Al4BaO12Sb2 (110) surface (I4/m) | DFT (r2SCAN) (remark: may be polar) | surface formation energy: 1.88 J m-2
Al2SbAs (I-42d) | r2SCAN+rVV10, without spin-orbit coupling, averaged at 300 K, over all directions | mean hole effective mass mh*: 0.49 m_e
Ba2VO4 (P21/c), (011) surface | r2SCAN+U+rVV10 | surface formation energy: 0.80 J m-2
RhSSn (P2_1/c) | DFT (r2SCAN) | B0: 126 GPa
MgHg2Te3 (Cc), start: r²SCAN | GW (G₀W₀@r2SCAN) | computed band gap: 1.21 eV
Ti3C2As (P63/mmc) | DFT (r2SCAN) | mean atomic volume: 12.2 Å³ per atom
As7Cu9Mn3Pr2 (P-6) | DFT (r2SCAN) | ΔHf: -0.47 eV atom⁻¹
BaGa2O3S (Imm2) | DFT (r2SCAN) | shear modulus: 36 GPa | E: 91 GPa
Al2Zr (Cmmm) | DFT (r2SCAN) | mean atomic volume: 18.0 Å³ per atom
Sr2ZnAsP (Cmc21) | r2SCAN+rVV10 | density: 4.44 g/cc | E_hull (compound itself excluded from the hull): 0 meV/atom | cohesive energy: 3.57 eV atom⁻¹
BiLa3O6 (R-3) | DFT (r2SCAN) | B0: 120 GPa
NaCu5Br12 (P-1), (001) surface | r2SCAN+rVV10 | surface formation energy: 0.12 J m-2
Cu2Ga2Se3Te (C2) | DFT (r2SCAN) | ΔHf: -0.50 eV atom⁻¹
PbCdTe2 (R-3m) | r2SCAN+rVV10 | magnetization M: 0.00 μ_B/atom
MgSn3Sr3 (C2/m) | DFT (r2SCAN) | magnetization M: 0.00 μ_B/atom
AgCuGeTe4Zn (103) surface (I-4) | r2SCAN+rVV10 | surface formation energy: 0.48 J m-2
In2Te5(II) (C2/c) | hybrid DFT (HSE06) | computed band gap: 1.36 eV
As32Be16Ge15Zr (P-4) | DFT (r2SCAN) | computed band gap: 0.81 eV
Tb3Se2 (R-3m), neutral Se vacancy, Se-rich | r2SCAN+rVV10 | E_f: 4.67 eV
InScTe2 (R-3m) | hybrid DFT (HSE06) | computed band gap: 0.00 eV
ilmenite MgO3Sn | G0W0 with the Bethe-Salpeter equation (from r2SCAN) | energy of the lowest-lying direct excitonic state at the G₀W₀+BSE level: 5.30 eV | computed exciton binding energy included in the optical gap: 0.35 eV
perovskite GdO3V (100) surface | r2SCAN+U | ΔE_H* (anion site): 0.01 eV
Cu2MgSe4Si (010) surface (Pmn2_1) | DFT (r2SCAN) | surface formation energy: 0.21 J m-2
Be15Ge16SbP32 (P-4) | DFT (r2SCAN) | mean atomic volume: 17.9 Å³ per atom